Calculated properties

According to PET-OMAD-S (machine-learned potential), Sc2MoAl3 (R-3m) has an energy of formation of -0.4 eV/atom.
At the PET-OMat-S (machine-learned potential) level, Ru2 Ta1 (P6_3/mmc) shows an energy of formation of -0.2 eV/atom.
According to PET-OMat-S (machine-learned potential), ordered SrMgAuSi0.5Ge1.5 (C2) has an energy of formation of -0.5 eV/atom.
According to SCAN, ZrPtPd2 (P4/mmm) has an energy of formation of -1.0 eV/atom.
According to optB88-vdW, Al5As4Sb (I-4m2) (remark: doubtful: it includes the strain energy of another functional's geometry) has an energy of formation of -0.5 eV/atom.
At the DFT-PBEsol level, In5P2AsSb2 (I-4m2) shows an energy of formation of -0.1 eV/atom.
According to DFT-PBEsol, ordered Cs1.5Rb0.5Te (P-4m2) has an energy of formation of -1.0 eV/atom.
According to DFT-PBEsol, K6Cu2IBr3 (C2) has an energy of formation of -0.9 eV/atom.